Crystal; Symmetry; Theory; Hole effective mass in the heaviest direction [m₀]; Energy separation to the next band at the valence band maximum [eV]; Smallest splitting between the lowest and next conduction bands near the conduction band minimum [eV]; Smallest energy separation to the next band among states near the valence band maximum [eV]; r2SCAN-calculated average conduction-band effective mass parallel to the layers [m₀]
AlTeI; P2_1/c; DFT-r2SCAN; 2.39; 0.02; 0.00; 0.00; 0.87